r2SCAN run on SrBeSbH [P3m1] finished: lattice constant a = 4.238 Å, lattice constant c = 4.930 Å, density = 4.750 g/cm³, mean distance to the nearest neighbour = 1.983 Å